DFT results

Calculations on SrSnZr$_{2}$O$_{6}$ (space group R3) with PBEsol yield a Hill shear modulus of 34.13 GPa, a VRH-averaged elastic modulus E of 89.58 GPa, a C$_{11}$ of 189.5 GPa, a C$_{12}$ of 103.6 GPa and a C$_{13}$ of 57.31 GPa. Calculations on SrB$_{2}$S$_{4}$ (space group Cccm) with PET-MAD-S 1.6 (machine-learned potential) yield a Hill shear modulus of 30.85 GPa, a VRH-averaged elastic modulus E of 76.34 GPa, an energy difference ΔE with respect to the R$\bar{3}$ phase of -39.42 meV/atom, a polycrystalline Poisson's ratio ν (Hill average) of 0.237, an aggregate compressional wave velocity V$_{P}$ of 5.579 km/s and a v$_{t}$ (polycrystal) of 3.275 km/s.